Simulation summary

According to r²SCAN+U, from the elastic constants, VOF in I4/m, No. 87 has a longitudinal sound speed of a polycrystal of 6.31 km/s, a shear sound speed of a polycrystal of 2.99 km/s and a Debye temperature from the elastic constants of 403 K.